Simulation summary

PBE0-D3(BJ)/SMD//B3LYP-D4 predicts that the oxidation of edge-site SiH-H at its Si-H bond on a Si₁₀ cage cluster capped with H (a model of the silicon (100) surface) by H2O2 in the presence of HCl in water (3 additional explicit water molecules, 1 M preassociated etchant, single-step oxidation) (remark: this method missed its lab check; the change with temperature is unreliable) has a log10 of the Eyring rate per bond in s⁻¹ (80 °C, 1 mol/L of preassociated etchant) of -5.6. RPBE on r2SCAN geometries predicts that Bi diffusion by exchange with a vacancy in tungsten carbide [P-6m2] (W sublattice, paired with V_W, rich limits at the elemental references or the onset of spontaneous vacancy formation, other compounds not considered) (remark: the same calculation in r2SCAN missed its lab check; diffusion in real samples may be far faster) has an activation energy of diffusion with equilibrium vacancies (W-rich) of 9.18 eV and an activation energy of diffusion with equilibrium vacancies (C-rich) of 8.78 eV. PBEsol on HSE06 geometries gives the Fe_Ga-N_i complex in wurtzite gallium nitride (charge -1, spin 3/2, about Cs symmetry, nucleus: Ga with 4 N at 1.89 to 1.96 Å, 3.19 Å from the atom with the most spin, mean of 2 alike) a quadrupole coupling eQVzz/h of ⁶⁹Ga of -13.2 MHz and a net spin on the atom (in its Voronoi cell) of 0.009 electrons. RPBE//rev-vdW-DF2 gives the reaction Al(CH2CHCH2)(C2H5)2* → Al(C2H5)2* + CH2CHCH2* on Al-terminated Ni2Al3(10-11) (remark: this method puts whole depositions too far uphill) a reaction energy (each species adsorbed separately) of -0.57 eV. G0W0@ωB97X-D3(BJ)//ωB97X-D3(BJ) gives gaseous MoCpF2 (name: (cyclopentadienyl)difluoromolybdenum) (remark: not checked against measurements; a ground state's spin is unsure) a binding energy of occupied level 19 (counted from the highest, with levels of like energy grouped) of 18.7 eV, a binding energy of occupied level 20 (counted from the highest, with levels of like energy grouped) of 19.1 eV, a binding energy of occupied level 21 (counted from the highest, with levels of like energy grouped) of 23.7 eV, a binding energy of occupied level 22 (counted from the highest, with levels of like energy grouped) of 28.1 eV and a binding energy of occupied level 23 (counted from the highest, with levels of like energy grouped) of 33.8 eV. PBEsol on r2SCAN geometries predicts that Mg diffusion by exchange with a vacancy in iridium oxide [P4_2/mnm] (occupying the Ir lattice site, associated with a missing Ir atom) (remark: the same calculation in r2SCAN missed its lab check; a structure wasn't relaxed in its final electronic state) has an activation energy of diffusion at a fixed vacancy concentration of 5.00 eV. rev-vdW-DF2 predicts that an ordered monolayer of the carboxylic acid C7HF5O2 (R-COOH → RCOO* + ½ H2, R = pentafluorophenyl) on uncoated TiN(100) substrate (packing density 3.74 molecules/nm², 2 per supercell) (remark: this kind of calculation missed its lab check) has a monolayer thickness (from the uncoated surface's top atom to the molecules', not counting H) of 8.0 Å. B3LYP-D4/C-PCM gives the third intermediate in the aqueous cleavage of the Ga-O bond of Ga(OH)2(H2O)-OSi(OH)3 (a cluster model of a silicate of Ga) by H2O2 (keeping its O-O bond) (3 further explicit waters, etchant at 1 mol/L, a path on which the metal first binds the new group; at this point: with the bond whole and a new group other than water on the metal) a Ga-O distance (bond to the leaving group) of 2.103 Å. PBEsol on HSE06 geometries predicts that Nb on Hf's site next to interstitial F in monoclinic HfO2 [P21/c] (charge -1, spin 1/2, about C1 symmetry, nucleus: O with 2 Hf at 2.04 to 2.05 Å and 1 Nb at 2.09 Å, 2.09 Å from the atom with the most spin) has an isotropic ¹⁷O hyperfine coupling a of 2.12 MHz, an axial ¹⁷O hyperfine coupling b (A∥ = a + 2b) of -3.49 MHz and a net spin on the atom (in its Voronoi cell) of 0.033 electrons. LAK on r2SCAN geometries predicts that an O atom (bonded to 3 Ga; 3.90 Å from the defect) at interstitial H (charge +1; as a hydroxyl; nearest metals Ga at 2.4 Å, Zn at 2.7 Å, In at 2.7 Å, Ga at 2.8 Å and In at 3.2 Å) in amorphous In-Ga-Zn oxide (In:Ga:Zn = 3:2:1) (remark: such values missed their lab check; a learned potential made the glass) has a quadrupole coupling C_Q of ¹⁷O of 4.62 MHz. r2SCAN+rVV10//rev-vdW-DF2 gives MoI4* dissociation into MoI3* and I* on the Si-terminated (112) surface of tetragonal MoSi2 with 8.1 preadsorbed Cl atoms per nm² (supercell area of 1.24 nm²) (remark: the same calculation in rev-vdW-DF2 missed its lab check on clean surfaces' barriers; the layer has a lower arrangement that the search missed; the surface itself rearranges; the layer rearranges into a higher form than its reference, and a lower one may exist; may include a further rebuilding of the surface; no saddle, and the path may rise further) an energy of the proposed path's top relative to the gas-phase reactant of 1.15 eV. r2SCAN+rVV10 gives initially clean m-ZrO2(001) with 5.6 HBr/nm² adsorbed (rearranged structure) (1.07 nm² supercell) (remark: a rebuilt layer, which a real surface needn't reach; from a provisional projection) a mean ICOHP of the intact back bonds to Zr before the modification (surface O bonded to 1 H of the added atoms) of -6.64 eV and a mean ICOHP of the intact back bonds to Zr after the modification (surface O bonded to 1 H of the added atoms) of -4.46 eV. RPBE on r2SCAN geometries gives Zr solute in Mo3Al [Pm-3n] (element-rich limits at μi = μi(pure element) or where a vacancy formation energy reaches zero, other compounds neglected) (remark: the same calculation in r2SCAN missed its lab check; this route is in doubt) an equilibrium activation energy of diffusion by Mo vacancies, from its most stable site (Mo-rich) of 6.13 eV and an equilibrium activation energy of diffusion by Mo vacancies, from its most stable site (Al-rich) of 5.82 eV. r2SCAN meta-GGA gives the V_Cd-V_Cd complex in sphalerite-type cadmium telluride (defect charge of -2) (remark: such values missed their lab check, which had only other elements) an initial-state Cd 3d binding-energy shift from the perfect crystal (one atom 7.4 Å from the defect's centre) of 0.11 eV. harmonic transition-state theory on rev-vdW-DF2 predicts that CH3OH(ads) → CH3O(ads) + H(ads) on Ir(111) at a PF3 precoverage of 2.9 nm⁻² (supercell area of 1.03 nm²) (remark: this method missed its lab check on clean surfaces' barriers; any barrier to entering the layer is left out) has a log10 of the reaction probability per collision from the gas (300 °C, if the layer doesn't block it) of -3.6. RPBE on r2SCAN+rVV10 geometries gives a polar Pca2_1 Hf0.5Zr0.5O2(001) slab between the Ti faces of two TiN(111) electrodes shorted together (8 cation planes thick, ordered alloy, rock-salt TiN strained to fit the film, abrupt single-domain model, polarization counted from cubic fluorite, with Hf in place of all the outermost cations at its top interface, polarized away from the top interface) (remark: not checked against measurements; the film became distorted at an interface; the reference film became distorted at an interface) a shift of the top interface's electron barrier from the stoichiometric interface's of -0.10 eV. r2SCAN-D4/SMD//B3LYP-D4 gives the aqueous cleavage of the Si-O bond of Si(OSiH3)2(OH)-OH (a cluster model of SiO2) by OH⁻ (3 further explicit waters, etchant at 1 mol/L, associative path) (remark: this method missed its lab check) a Gibbs energy barrier at 25 °C (largest rise from the reactants or any minimum reached first) of 58.4 kJ/mol and a log10 of the Eyring rate per bond in s⁻¹ (25 °C, 1 mol/L of etchant) of 2.6. rev-vdW-DF2 gives the band of the Si-O stretch of OH bonded to Si (one mode per cell) at the reacting site after the step O-HfCl(OH)2* + H2O → O-Hf(OH)3* + HCl (earlier: HfCl4 binds at O-H and loses Cl as HCl, then H2O replaces the grafted group's Cl with OH, releasing HCl (twice)) on α-cristobalite SiO2(101) with 4.9 single silanols per nm² (1.6 nm² cell) (remark: such values missed their lab check in r2SCAN+rVV10; the product may have lower forms) a harmonic wavenumber of 925 cm-1. harmonic transition-state theory on RPBE//rev-vdW-DF2 gives the reaction Co(Me-amd)2* + O* → Co(Me-amd)* + CH3NC(CH3)(O)NCH3* on Co(0001) (Me-amd: N,N'-dimethylacetamidinate) (remark: the saddle has no imaginary mode on a rigid slab; the barrier may be too low, as DFT didn't follow the whole path; DFT didn't follow the whole path) a log10 of the forward rate constant in s⁻¹ (200 °C, per site at unit coverages) of -8.6, a log10 of the forward rate constant in s⁻¹ (300 °C, per site at unit coverages) of -4.7, a log10 of the forward rate constant in s⁻¹ (400 °C, per site at unit coverages) of -1.9 and a log10 of the backward rate constant in s⁻¹ (300 °C, per site at unit coverages) of 2.4. harmonic transition-state theory on r2SCAN+rVV10//rev-vdW-DF2 gives the reaction SiH4* → SiH3* + H* on Ru/Si-terminated CsCl-type RuSi(110) precovered with 2.1 tmm per nm² (0.97 nm² cell, tmm: trimethylenemethane) (remark: the same calculation in rev-vdW-DF2 missed its lab check on clean surfaces' barriers; it may split as it lands) a log10 of the forward rate constant in s⁻¹ (200 °C) of 9.5, a log10 of the forward rate constant in s⁻¹ (300 °C) of 10.2 and a log10 of the forward rate constant in s⁻¹ (400 °C) of 10.7. LAK on r2SCAN geometries predicts that a Zn atom (bonded to 4 O at 1.91 to 1.96 Å) in In-Ga-Zn oxide (amorphous, 3:1:1 metal atomic ratio) (melt-quench model no. 6, without defects) (remark: such values missed their lab check; a learned potential made the glass) has a quadrupole coupling C_Q of ⁶⁷Zn of -15.0 MHz. transition-state theory with Eckart tunneling on ωB97M-V//ωB97X-D3(BJ) gives the gas-phase ligand exchange WH2Cp2 + SiH2I2 → WHCp2I + SiH3I (remark: not checked against measurements; part of the path wasn't followed, so the barrier may be higher) a log10 of the rate constant in cm³ molecule⁻¹ s⁻¹ (100 °C, high-pressure limit) of -29.7, a log10 of the rate constant in cm³ molecule⁻¹ s⁻¹ (200 °C, high-pressure limit) of -26.6, a log10 of the rate constant in cm³ molecule⁻¹ s⁻¹ (300 °C, high-pressure limit) of -24.6 and a log10 of the rate constant in cm³ molecule⁻¹ s⁻¹ (400 °C, high-pressure limit) of -23.2. r2SCAN meta-GGA predicts that an interface-adjacent H interstitial at the coherent Al0.5Ga0.5N/GaN(0001) heterointerface (5.1 Å into the GaN from interface 2, the N face, (000-1), of GaN against Al0.5Ga0.5N, bonded to 1 N at charge +1, bonded to 3 Ga at charge -1, Fermi level at the VBM of GaN, against H2 molecules) (remark: one site in one model; not checked against measurements) has a formation energy (charge 0) of 2.93 eV and a formation energy (charge -1) of 4.41 eV. rev-vdW-DF2 gives an ordered monolayer of the phosphonic acid C11H26NO3P (R-PO(OH)2 → RPO3H* + ½ H2, R = 11-aminoundecyl) on clean Mo(110) single-crystal surface (remark: not checked against measurements; a small difference, which magnifies errors) a reaction energy per added molecule (on going from 3.58 to 4.09 per nm², negative if favourable) of -4.2 eV and a reaction energy per added molecule (on going from 4.09 to 4.77 per nm², negative if favourable) of -4.5 eV.